Calculated properties

Formula	Symmetry	System	Method	Result
Be3SiAs2Se2	Pmc2_1	-	HSE06	complexity factor of the electrons in HSE06 4.1; electron mass in HSE06, in the lightest direction 0.21 mₑ; electron mass in HSE06, in the heaviest direction 1.25 mₑ; least vertical distance from the electrons' band to the next, near its edge, in HSE06 0.17 eV; assured complexity factor of the electrons in HSE06 2.8; assured density-of-states mass of the electrons in HSE06 0.65 mₑ
WTa	Pm-3m	spin-orbit: if heavy	the Boltzmann equation for a metal (on r2SCAN's electron-phonon coupling, with PBEsol's spin-orbit correction)	phonon-limited resistivity at 300 K 7.19 μΩ cm; phonon-limited resistivity at 300 K along the best direction in r2SCAN, with any correction for spin-orbit coupling 7.19 μΩ cm; ratio of the highest to the lowest resistivity by direction in r2SCAN, with any correction for spin-orbit coupling 1.00; mean free path of electrons at 300 K in r2SCAN, with any correction for spin-orbit coupling 10.2 nm; Drude lifetime of the electrons at 300 K in r2SCAN, with any correction for spin-orbit coupling 11.0 fs; resistivity at 300 K of a square wire 8 nm wide in r2SCAN, with any correction for spin-orbit coupling 16.3 μΩ cm